First-principles data

KCaIrH₆ (potassium calcium iridium hydride) (F-43m, No. 216) was studied in N12, where its static dielectric constant equals 10.5.
Within GGA-PBEsol, Li₃TaO₄ (lithium orthotantalate) (C2/m, No. 12) (+1% biaxial strain in the (001) plane) is found to have a static dielectric constant of 42.4.
Within r²SCAN, BaSr₃Mg₂As₄ (barium strontium magnesium arsenide) (Cm, No. 8) (+1.5% uniaxial strain along [001], other dimensions held) is found to have a static dielectric constant of 15.0.
double perovskite LiLa₂NbO₆ (-1% biaxial strain in the (001) plane) was studied in GGA-PBEsol, where its static dielectric constant equals 32.4.
Within r2SCAN+D3(BJ), KLi2SbS4 (I-42m) is found to have a static dielectric constant of 7.3.
Within r2SCAN+D3(BJ)-ATM, AlGa₃O₄ (aluminum gallium oxide) (C2, No. 5) is found to have a static dielectric constant of 15.0.
Within r²SCAN, AlPS₂Te₂ (P1, No. 1) is found to have a static dielectric constant of 10.2.
Within GGA-PBEsol, Sr2AuBiO6 (C2/m) (+1.6% biaxial strain in the (010) plane) is found to have a static dielectric constant of 16.6.
Within GGA-PBEsol, SrTiO3 (P21/m) is found to have a static dielectric constant of 10.1. Measurements on SrTiO3 (Pm-3m) find a static permittivity of 300 (microwave).
Within GGA-PBEsol, Hf3TiRh4P4 (P-43m) (remark: doubtful) is found to have a static dielectric constant of 22.2.
Within LDA, CsNaMg₂As₂ (cesium sodium magnesium arsenide) (P4mm, No. 99) (remark: doubtful) is found to have a static dielectric constant of 13.9.
Within GGA-PBEsol, ScIn₂GaO₆ (scandium indium gallium oxide) (P-6m2, No. 187) is found to have a static dielectric constant of 14.9.
Within GGA-PBEsol, CsKWO₂F₄ (Cm, No. 8) (-1.5% biaxial strain in the (001) plane) is found to have a static dielectric constant of 9.5.
Si₂CN₄ (Aea2, No. 41) (+1% biaxial strain in the (001) plane, other dimensions held) was studied in GGA-PBEsol, where its static dielectric constant equals 6.6.
Within r²SCAN, CsNaOsO₄ (cesium sodium osmium oxide) (I-4, No. 82) is found to have a static dielectric constant of 4.4.
Within r2SCAN+D3(BJ), Sc₂InGaN₄ (scandium indium gallium nitride) (Amm2, No. 38) is found to have a static dielectric constant of 11.7.